DFT results

With r²SCAN, we obtain for a (0001)-oriented surface of rhombohedral Y2Po3 in R-3m a specific surface energy of 0.04 J/m^2.